According to PBEsol, the (100) facet of HgMgTe$_{3}$Zn (Imm2) (4.5 Å thick film) has an E$_{surf}$ of 0.24 J/m^2.
According to r2SCAN, the (010) facet of As$_{2}$Ga$_{4}$InP$_{3}$ (Cm) (4.0 Å thick film) (remark: doubtful: it includes the strain energy of another functional's geometry) has an E$_{surf}$ of 0.60 J/m^2.